Simulation summary

Crystal, Symmetry, Case, Theory, Remark, Vacuum work function [eV]
Na2TcI6 (sodium technetium iodide), R-3, "two-dimensional crystal, 1L", rVV10, -, 5.81
β-PtO2, Pnnm, "(110) surface, 15.9 Å film", LDA, -, 7.10
InSn3 intermetallic, -, "(0001) thin film, ~11 Å thick", r2SCAN, -, 4.13
Mn2Ni4Zn3, C2/m, "(001) surface, 22.1 Å film", HISS, doubtful, 3.98
VTaNbC3 (vanadium tantalum niobium carbide), I4mm, "(110) surface plane, t_film = 8.7 Å", vdW-DF2, -, 4.13
IrCo5, Cm, "(010) surface, 7.6 Å film", HSE06, -, 4.39
Fe2PtNi, R-3m, "(11-20) surface, 7.8 Å film", HSE06, -, 4.43
L10 PdCd(110) slab, -, t_film = 10.6 Å, LDA, -, 4.60
LaIrSn3 intermetallic, -, "(100) thin film, ~10 Å thick, indexed on the ordered crystal's axes, outermost Sn replaced by Al", r2SCAN, -, 3.98
Hf2Mo3Si4, P21/c, "(100) surface, 12.5 Å film", r2SCAN, -, 4.60
BaRh2Ge2, I4/mmm, "(101) surface, 11.8 Å film", r²SCAN+SOC, -, 4.13
Ta3MoSi2 (tantalum molybdenum silicide), Fmm2, "(110) surface plane, t_film = 4.3 Å", HSE12s+SOC, -, 4.03